We ran DFT-r2SCAN on TiSn2S6 [C2/m] (remark: doubtful: it includes the strain energy of another functional's geometry) and found that its enthalpy of formation is -0.8 eV per atom.
We ran PBE+D3(BJ) on ZrTiS2Se2 [Pm] and found that its enthalpy of formation is -1.4 eV per atom.
When ordered Hf0.5Ti0.5GeO4 [I-4, No. 82] is calculated with DFT-PBE, the enthalpy of formation is -2.4 eV per atom.
When BiSbSeTe2 [R3m, No. 160] is calculated with PBE+D3(BJ), the enthalpy of formation is -0.2 eV per atom.
When ordered Si0.75Ge2.25N4 [P1, No. 1] is calculated with DFT (LDA), the enthalpy of formation is -0.6 eV per atom.
When ordered Sc0.5Al0.5N [C2, No. 5] is calculated with DFT-PBEsol (remark: doubtful: it includes the strain energy of another functional's geometry), the enthalpy of formation is -1.6 eV per atom.
We ran DFT-r2SCAN on CuNiSeS [P3m1, No. 156] and found that its enthalpy of formation is -0.2 eV per atom.
We ran rSCAN on Al2InGa3N6 [P31m, No. 157] (remark: doubtful: it includes the strain energy of another functional's geometry) and found that its enthalpy of formation is -0.9 eV per atom.
We ran DFT-PBE on Cd4ZnS5 [Cm] (remark: doubtful: it includes the strain energy of another functional's geometry) and found that its enthalpy of formation is -0.7 eV per atom.
We ran PET-OMAD-S (machine-learned potential) on Al2B3As5 [R3m, No. 160] and found that its enthalpy of formation is 0.0 eV per atom.
We ran WC on Rb2Sn2O3 [R-3m, No. 166] (remark: doubtful: it includes the strain energy of another functional's geometry) and found that its enthalpy of formation is -1.4 eV per atom.
When Sb2Se2Te [R-3m, No. 166] is calculated with r2SCAN+D4, the enthalpy of formation is -0.2 eV per atom.
When InGaO3 [R-3, No. 148] is calculated with WC (remark: doubtful: it includes the strain energy of another functional's geometry), the enthalpy of formation is -1.7 eV per atom.
When ordered LuTa0.5Nb0.5O4 [I-4m2, No. 119] is calculated with DFT-PBE, the enthalpy of formation is -3.1 eV per atom.
When Cs6OBr3Cl [R-3c, No. 167] is calculated with SevenNet-0 (machine-learned potential), the enthalpy of formation is -1.7 eV per atom.
When In2AlGaO6 [Pm] is calculated with PBE+D3(BJ) (remark: doubtful: it includes the strain energy of another functional's geometry), the enthalpy of formation is -2.0 eV per atom.
When AlZr2NbO8 [I-4, No. 82] is calculated with DFT-PBEsol, the enthalpy of formation is -3.2 eV per atom.
When CuScSe2 [I-42d] is calculated with MACE-MPA-0 (machine-learned potential), the enthalpy of formation is -1.0 eV per atom.
We ran PET-OMat-S (machine-learned potential) on InAl2As2Sb [P3m1, No. 156] and found that its enthalpy of formation is -0.2 eV per atom.
When ordered CoAuIn1.5Al1.5 [Pm, No. 6] is calculated with DFT (LDA) (remark: doubtful: it includes the strain energy of another functional's geometry), the enthalpy of formation is -0.2 eV per atom.
We ran PET-OMat-S (machine-learned potential) on a sheet of GeSb2S2Te2 [R3m] (1 layer) (remark: doubtful: it includes the strain energy of another functional's geometry) and found that its enthalpy of formation is -0.1 eV per atom.
We ran revPBE on ScInGa2Al4O12 [Pm, No. 6] (remark: doubtful: it includes the strain energy of another functional's geometry) and found that its enthalpy of formation is -2.3 eV per atom.
We ran DFT-PBE on CuGaSSe [Cc, No. 9] (remark: doubtful: it includes the strain energy of another functional's geometry) and found that its enthalpy of formation is -0.5 eV per atom.
When ordered Pd2Ge0.5Si0.5 [C2/m, No. 12] is calculated with PET-OMAD-S (machine-learned potential) (remark: doubtful), the enthalpy of formation is -0.6 eV per atom.